DFT results

ThRe4P2 in Cmmm / r2SCAN / Th 6d orbital occupancy per atom 2.8 / mean energy of the filled thorium 6d states measured from the Fermi level -3.82 eV / Th 5f orbital occupancy per atom 0.7 / mean energy of the filled thorium 5f states measured from the Fermi level -2.13 eV / Re 5d orbital occupancy per atom 5.9 / mean energy of the filled rhenium 5d states measured from the Fermi level -3.41 eV
Fe2IrCu in Cmmm / r2SCAN / Fe 3d orbital occupancy per atom 6.6 / mean energy of the filled iron 3d states measured from the Fermi level -3.50 eV / Ir 5d orbital occupancy per atom 8.1 / mean energy of the filled iridium 5d states measured from the Fermi level -3.58 eV / Cu 3d orbital occupancy per atom 9.7 / mean energy of the filled copper 3d states measured from the Fermi level -3.28 eV
C16H18N2O9 in P1 / r2SCAN+rVV10 / N 2p orbital occupancy per atom 3.6 / N 2p-band center vs. VBM (occupied states) -6.52 eV
LaBi3Se6 in P21/m / r2SCAN+rVV10 / Se 4p orbital occupancy per atom 4.6 / Se 4p-band center vs. VBM (occupied states) -2.21 eV
Cs2ScGaS4 in Fddd / r2SCAN+rVV10 / Cs 5p orbital occupancy per atom 6.0 / Cs 5p-band center vs. VBM (occupied states) -7.55 eV / Sc 3d orbital occupancy per atom 1.7 / Ga 4s orbital occupancy per atom 0.9 / Ga 4s-band center vs. VBM (occupied states) -7.24 eV / Ga 4p orbital occupancy per atom 1.8
La3Rh4Ga2Si2 in Immm / r2SCAN / Ga 4s orbital occupancy per atom 1.1 / mean energy of the filled gallium 4s states measured from the Fermi level -6.44 eV / Ga 4p orbital occupancy per atom 2.1 / mean energy of the filled gallium 4p states measured from the Fermi level -2.10 eV / Si 3p orbital occupancy per atom 2.7 / mean energy of the filled silicon 3p states measured from the Fermi level -3.73 eV
Tl4SnSe3 in I4/mcm / r2SCAN+rVV10 / Se 4p orbital occupancy per atom 4.5 / mean energy of the filled selenium 4p states measured from the Fermi level -2.48 eV
Rh6In2N in Fm-3m / r2SCAN / N 2p orbital occupancy per atom 3.9 / mean energy of the filled nitrogen 2p states measured from the Fermi level -7.23 eV
NiC8H12S4 in P-1 / r2SCAN+rVV10 / Ni 3d orbital occupancy per atom 8.6 / Ni 3d-band center vs. VBM (occupied states) -2.15 eV / C 2p orbital occupancy per atom 3.2 / H 1s orbital occupancy per atom 0.6 / H 1s-band center vs. VBM (occupied states) -5.72 eV / S 3p orbital occupancy per atom 4.2
Sr2Au4GeSb3 in P-4m2 / r2SCAN+rVV10 / Au 5d orbital occupancy per atom 9.7 / mean energy of the filled gold 5d states measured from the Fermi level -5.14 eV / Ge 4s orbital occupancy per atom 1.8 / mean energy of the filled germanium 4s states measured from the Fermi level -8.00 eV / Ge 4p orbital occupancy per atom 3.0 / mean energy of the filled germanium 4p states measured from the Fermi level -3.26 eV
La3BiTe6 in Cmc21 / r2SCAN+rVV10 / La 5d orbital occupancy per atom 1.9 / La 4f orbital occupancy per atom 0.2 / La 4f-band center vs. VBM (occupied states) -1.14 eV / Bi 6s orbital occupancy per atom 1.9 / Bi 6s-band center vs. VBM (occupied states) -10.96 eV / Bi 6p orbital occupancy per atom 2.6
RbAuUSe3 in Cmcm / r2SCAN+rVV10 / Rb 4p orbital occupancy per atom 6.0 / Rb 4p-band center vs. VBM (occupied states) -11.22 eV / Au 5d orbital occupancy per atom 9.6 / Au 5d-band center vs. VBM (occupied states) -4.19 eV / U 6d orbital occupancy per atom 2.4 / U 5f orbital occupancy per atom 2.9
YRh2Al5 in Immm / r2SCAN / Y 4d orbital occupancy per atom 1.9 / mean energy of the filled yttrium 4d states measured from the Fermi level -2.24 eV / Rh 4d orbital occupancy per atom 8.6 / mean energy of the filled rhodium 4d states measured from the Fermi level -3.12 eV / Al 3p orbital occupancy per atom 2.1 / mean energy of the filled aluminum 3p states measured from the Fermi level -3.57 eV
NaYbCu2F8 in I422 / r2SCAN+U / Yb 5d orbital occupancy per atom 0.9 / Yb 5d-band center vs. VBM (occupied states) -3.83 eV / Yb 4f orbital occupancy per atom 13 / Yb 4f-band center vs. VBM (occupied states) -1.02 eV / Cu 3d orbital occupancy per atom 9.1 / Cu 3d-band center vs. VBM (occupied states) -2.95 eV
Dy6CoTe2 in P-62m / r2SCAN+rVV10 / Te 5p orbital occupancy per atom 4.3 / mean energy of the filled tellurium 5p states measured from the Fermi level -4.44 eV
RbInNpCl6 in P42nm / r2SCAN+U / Rb 4p orbital occupancy per atom 6.0 / Rb 4p-band center vs. VBM (occupied states) -9.51 eV / In 5s orbital occupancy per atom 1.9 / In 5s-band center vs. VBM (occupied states) -1.64 eV / In 5p orbital occupancy per atom 0.7 / Np 6d orbital occupancy per atom 2.1